At the HISS level, Ti4InC2O (space group P-6m2, hexagonal) shows a softest optical mode frequency at q = 0 (negative if unstable) of 88.50 cm⁻¹. At the PET-OMat-S+D3(BJ) (machine-learned potential) level, C16Cl8N2 (space group P-1, triclinic) shows a softest optical mode frequency at q = 0 (negative if unstable) of 36.15 cm⁻¹. At the MACE-MPA-0 (machine-learned potential) level, Ti5Ge2Si3 (space group P2/m) shows a softest optical mode frequency at q = 0 (negative if unstable) of -88.05 cm⁻¹. According to DFT-r2SCAN, HfPd2In (space group P4/mmm, tetragonal) (-0.8% biaxial strain in the (001) plane) has a softest optical mode frequency at q = 0 (negative if unstable) of 85.60 cm⁻¹. According to PET-OMAD-S (machine-learned potential), TaZrAl4 (space group F-43m) has a softest optical mode frequency at q = 0 (negative if unstable) of 122.9 cm⁻¹. At the PET-MAD-S 1.6 (machine-learned potential) level, Ti2NbN3 (space group Immm) shows a softest optical mode frequency at q = 0 (negative if unstable) of 75.36 cm⁻¹. According to DFT-HSE06, Sc3GeN (space group Pm-3m, cubic) has a softest optical mode frequency at q = 0 (negative if unstable) of 138.0 cm⁻¹. According to DFT-PBEsol, Co8Mn3FeGa4 (space group Pm-3m, cubic) has a softest optical mode frequency at q = 0 (negative if unstable) of 114.3 cm⁻¹.